Simulation summary

[r2SCAN+rVV10] CsBe2Cl5 in C2: electron effective mass = 0.55 electron masses
[r2SCAN] Cr₈FeCo₂CuS₁₆ in R3m: electron effective mass = 3.00 electron masses
[r2SCAN+U] Sr2UVO6 in P21/c: electron effective mass = 5.80 electron masses
[r2SCAN+rVV10] RhSbBr6 in C2: electron effective mass = 1.70 electron masses